Simulation summary

aminated monoclinic HfO2(001), with 3.8 bridging NH2 and 3.8 bridging OH per nm², O atom (bonded to N and Hf of the surface) of adsorbed atomic O, coverage 0.95 per nm²; HSE06 ΔSCF on r²SCAN+rVV10 geometries (remark: its lab check passed, but had no case like this; the surface is metastable, as it has a lower form; at best metastable, as a reacted form is lower; a bond of the surface opens); O 1s BE (vs. E_vac of the adsorbate-free surface, one-point calibration to experiment) 535.71 eV; O 1s BE shift from the substrate signal 1.02 eV
hydroxylated (010) surface of β-Ga₂O₃ with OH densities of 5.8 nm⁻² (terminal) and 5.8 nm⁻² (bridging), O atom (in C2H6GaO; bonded to H and Ga, and to Ga of the surface; accepting an H bond from O) of the adsorbed product of the step O-GaEt2* + H2O → O-GaEt(OH)* + C2H6 (earlier: GaEt3 binds at O-H and loses Et as C2H6), surface concentration Γ = 0.73 nm⁻²; PBEsol ΔSCF on r²SCAN+rVV10 geometries (remark: its lab check passed, but had no case like this; the product may have lower forms); O 1s BE (vs. E_vac of the adsorbate-free surface, one-point calibration to experiment) 537.21 eV; O 1s BE shift from the substrate signal 1.44 eV
a-Ta₂O₅ functionalized with OH at 4.7 groups/nm², surface O atom (bonded to 2 Ta; 2.0 Å below the adsorbate-free surface's top heavy atom) beside the adsorbed product of the step O-H* + O-AlEt2* → (O)2AlEt* + C2H6 (earlier: AlEt3 monomer binds at O-H and loses Et as C2H6), surface concentration Γ = 0.79 nm⁻²; HSE06 ΔSCF on r²SCAN+rVV10 geometries (remark: its lab check passed, but had no case like this; one small patch, and a learned potential made the glass; the surface is metastable, as it has a lower form; the product may have lower forms); O 1s BE (vs. E_vac of the adsorbate-free surface, one-point calibration to experiment) 534.95 eV; O 1s BE shift from the substrate signal -0.37 eV
α-cristobalite SiO₂(101) with 4.9 Q³ silanols/nm², surface O atom (bonded to H and Si, and to Ga of the adsorbate; donating an H bond to O; 0.1 Å below the adsorbate-free surface's top heavy atom) beside the adsorbed product of the step O-GaEt2* + O3 → O-GaEt(OOOEt)* (earlier: GaEt3 binds at O-H and loses Et as C2H6), surface concentration Γ = 0.61 nm⁻²; r²SCAN ΔSCF on r²SCAN+rVV10 geometries (remark: its lab check passed, but had no case like this; the product may have lower forms); O 1s BE (vs. E_vac of the adsorbate-free surface, one-point calibration to experiment) 539.39 eV; O 1s BE shift from the substrate signal 1.42 eV; ΔBE_initial(O 1s) vs. substrate peak 1.32 eV; core-hole screening contribution to the O 1s BE shift relative to the substrate signal 0.10 eV
bare wurtzite ZnO(10-10), surface O atom (bonded to 3 Zn, and to In of the adsorbate; 0.1 Å above the adsorbate-free surface's top heavy atom; one of 2 alike) beside the adsorbed product of the step InMe3 → InMe2* + Me*, coverage 0.75 per nm²; PBEsol ΔSCF on r²SCAN+rVV10 geometries (remark: its lab check passed, but had no case like this; the product may have lower forms); O 1s BE (vs. E_vac of the adsorbate-free surface, one-point calibration to experiment) 535.20 eV; O 1s BE shift from the substrate signal -0.42 eV
(0001) face of hexagonal-phase La₂O₃ after hydroxylation, with OH at an areal density of 10.0 nm⁻², surface O atom (bonded to 3 La, and to Zr of the adsorbate; 0.3 Å below the adsorbate-free surface's top heavy atom) beside the adsorbed product of the step O-Zr(NEtMe)3* + H2O → O-Zr(NEtMe)2(OH)* + HNEtMe (earlier: Zr(NEtMe)4 binds at O-H and loses NEtMe as HNEtMe), surface concentration Γ = 0.83 nm⁻²; PBEsol ΔSCF on r²SCAN+rVV10 geometries (remark: its lab check passed, but had no case like this; one of several forms of this termination; the surface is metastable, as it has a lower form; the product may have lower forms; a little less sure, as it converged slowly); O 1s BE (vs. E_vac of the adsorbate-free surface, one-point calibration to experiment) 533.31 eV
hydroxylated m-ZrO₂(-111) at a bridging OH coverage of 4.5 nm⁻², surface O atom (bonded to H and Zr, and to Hf of the adsorbate; donating an H bond to O; 0.9 Å above the adsorbate-free surface's top heavy atom) beside reacted HfCp2Cl2 (split into C10H10ClHf (on O) and Cl (on Zr)), surface concentration Γ = 0.75 nm⁻²; PBEsol ΔSCF on r²SCAN+rVV10 geometries (remark: its lab check passed, but had no case like this; other products may be lower); O 1s BE (vs. E_vac of the adsorbate-free surface, one-point calibration to experiment) 536.38 eV; O 1s BE shift from the substrate signal 1.55 eV
chlorinated α-Al2O3(0001), with 5.1 terminal Cl and 5.1 bridging OH per nm², O atom (in C9H21O3Ti; bonded to C and Ti) of the adsorbed product of the step O-H* + Ti(OiPr)4 → O-Ti(OiPr)3* + iPrOH, coverage 0.73 per nm²; HSE06 ΔSCF on r²SCAN+rVV10 geometries (remark: its lab check passed, but had no case like this; the product may have lower forms); O 1s BE (vs. E_vac of the adsorbate-free surface, one-point calibration to experiment) 538.51 eV; O 1s BE shift from the substrate signal 0.44 eV
clean GaN(10-10) surface, O atom (in O4Ru; bonded to Ru, and to N of the surface) of reacted RuO4 (split into O3Ru (on Ga and N) and O (on Ga)), surface concentration Γ = 1.01 nm⁻²; PBEsol ΔSCF on r²SCAN+rVV10 geometries (remark: its lab check passed, but had no case like this; other products may be lower; less sure, as electrons probably drifted into a level that the hole pulls down); O 1s BE (vs. E_vac of the adsorbate-free surface, one-point calibration to experiment) 537.53 eV
hydroxylated bixbyite Y2O3(111), with 3.1 bridging OH per nm², surface O atom (bonded to H and 3 Y; 0.6 Å below the adsorbate-free surface's top heavy atom) beside reacted hexafluoroacetylacetone (enol) (split into C5HF6O2 (on Y) and H (on O)), coverage 0.52 per nm²; HSE06 ΔSCF on r²SCAN+rVV10 geometries (remark: its lab check passed, but had no case like this; other products may be lower); O 1s BE (vs. E_vac of the adsorbate-free surface, one-point calibration to experiment) 535.59 eV; O 1s BE shift from the substrate signal 2.78 eV
a-InGaZnO₄ functionalized with OH at 6.9 groups/nm², surface O atom (bonded to Zn and Ga, and to Al of the adsorbate; 1.0 Å below the adsorbate-free surface's top heavy atom) beside the adsorbed product of the step O-H* + O-AlMe(OiPr)* → (O)2Al(OiPr)* + CH4 (earlier: AlMe2(OiPr) monomer binds at O-H and loses Me as CH4), surface concentration Γ = 0.86 nm⁻²; r²SCAN ΔSCF on r²SCAN+rVV10 geometries (remark: its lab check passed, but had no case like this; one small patch, and a learned potential made the glass; the surface is metastable, as it has a lower form; the product may have lower forms); O 1s BE (vs. E_vac of the adsorbate-free surface, one-point calibration to experiment) 535.34 eV; O 1s BE shift from the substrate signal 0.79 eV; ΔBE_initial(O 1s) vs. substrate peak -0.13 eV; core-hole screening contribution to the O 1s BE shift relative to the substrate signal 0.92 eV
hydroxylated anatase TiO₂(001) surface (4.7 terminal OH/nm²), surface O atom (bonded to 2 Ti, and to Hf of the adsorbate; 1.1 Å below the adsorbate-free surface's top heavy atom) beside intact adsorbed HfCl4, surface concentration Γ = 0.78 nm⁻²; PBEsol ΔSCF on r²SCAN+rVV10 geometries (remark: its lab check passed, but had no case like this; the real surface's full reconstruction is left out); O 1s BE (vs. E_vac of the adsorbate-free surface, one-point calibration to experiment) 535.90 eV; O 1s BE shift from the substrate signal 0.21 eV
amorphous Si2N2O with 1.7 NH2, 3.4 OH and 3.4 NH per nm², O atom (bonded to C, and to Si of the surface; accepting an H bond from O) of intact adsorbed MeCHO, coverage 0.85 per nm²; HSE06 ΔSCF on r²SCAN+rVV10 geometries (remark: its lab check passed, but had no case like this; one small patch, and a learned potential made the glass; the surface is metastable, as it has a lower form; at best metastable, as a reacted form is lower); O 1s BE (vs. E_vac of the adsorbate-free surface, one-point calibration to experiment) 537.01 eV; O 1s BE shift from the substrate signal 0.69 eV
monoclinic HfO₂(001) sandwiched between Ti₃AlC(001) electrodes, O atom (bonded to 1 Si at 1.63 Å, 1 Hf at 2.04 Å and 1 Ti at 2.07 Å; bonded to the added Si; 2.0 Å into the monoclinic HfO2(001) from the electrode's outer plane) at Si on Hf's site (2.9 Å into the monoclinic HfO2(001) from the electrode's outer plane) in a stack; LAK ΔSCF on r²SCAN geometries (remark: atoms' shifts narrowly missed their lab check; one small model of the interface; the stack's own moments are left out; the oxide's binding energies are probably too high); O 1s BE (vs. EF, calibrated to one measured line) 532.00 eV
clean In₀.₅Ga₀.₅As(110) surface, O atom (bonded to O, and to As of the surface) of intact adsorbed O2, surface concentration Γ = 0.69 nm⁻²; HSE06 ΔSCF on r²SCAN+rVV10 geometries (remark: its lab check passed, but had no case like this; the alloy is an ordered stand-in; a bond of the surface opens; less sure, as electrons probably drifted into a level that the hole pulls down); O 1s BE (vs. E_vac of the adsorbate-free surface, one-point calibration to experiment) 536.59 eV